DFT results

| Compound | Space group | Case | Functional | Result |
|---|---|---|---|---|
| Sr$_2$MgSb$_2$ | No. 36 | - | DD-r2SCANH | calculated lowest direct band-gap energy E$_{dir}$ 1.994 eV |
| Ti$_4$CN$_3$ | No. 47 | on the lattice of Hf4CN3 | PBEsol | DOS near E$_F$ (about ±0.2 eV) 0.507 states/eV per atom |
| rhombohedral MnNa<sub>3</sub>H<sub>6</sub> | R-3 | under biaxial strain of -2.4% in the (11-20) plane | r2SCAN+rVV10 | atomic volume 10.1 Å^3/atom |
| Rb$_3$MoO$_3$F$_3$ | No. 146 | - | PBEsol | frequency of the lowest Γ-point optical mode (negative values denote imaginary frequencies) 62.61 cm⁻¹ |